DFT results

Compound & Space group & Functional & Remark & Energy of mixing ΔE_mix (reference states: Ti₃Si and Cr₃Si, both in space group Pm3̄n) [meV atom⁻¹] \\
\hline
Ti5CrSi2 & P-4m2 & MS1 & doubtful: it includes the strain energy of another functional's geometry & 45.86 \\